Calculated properties

the aqueous etch step in which acid hydrolysis with H3O⁺ breaks the Si-N bond of SiF2-NH in silicon nitride modeled as the ring cluster SiF2NH(SiH2NH) (3 extra explicit H2O, [etchant] = 1 M, direct route, no adduct) was studied in DLPNO-CCSD(T)/CBS//B3LYP-D4 plus ωB97M-V/SMD solvation (remark: this method missed its lab check), where its Gibbs energy of the reactant complex relative to the separated reactants (25 °C) equals 38.8 kJ/mol and its Gibbs energy of the product complex relative to the separated reactants (25 °C) equals -110.6 kJ/mol.
Ge–Si oxidation by H2SO5(aq) in SiGe modeled as the GeH(OH)2-SiH3 cluster (stepwise oxidation by 1 molar preassociated etchant with 3 added explicit waters) was studied in LC-ωPBE-D3(BJ)/SMD//B3LYP-D4 (remark: this method missed its lab check), where its Gibbs energy of the reactant complex relative to the separated reactants (25 °C) equals 1.8 kJ/mol, its Gibbs energy of the first transition state relative to the separated reactants (Si-O forms and 2 H transfers, 25 °C) equals 75.5 kJ/mol, its Gibbs energy of the first intermediate relative to the separated reactants (with the bond whole, 25 °C) equals 84.6 kJ/mol, its Gibbs energy of the second transition state relative to the separated reactants (Ge-Si breaks and H transfer, 25 °C) equals 86.6 kJ/mol, its Gibbs energy of the second intermediate relative to the separated reactants (with the bond broken and nothing in its place, 25 °C) equals 34.0 kJ/mol and its Gibbs energy of the third transition state relative to the separated reactants (Ge-O forms, O-O breaks and 3 H transfers, 25 °C) equals 86.8 kJ/mol.